DFT results

When Sr3CaRuN4 (space group P1) is calculated with DFT (r2SCAN), the average distance d_avg from Sr to the 4 nearest atoms is 2.649 angstrom.

We ran DFT (PBEsol) on Sr2PtI (space group P21/m) and found that its average distance d_avg from Sr to the 4 nearest atoms is 3.162 angstrom.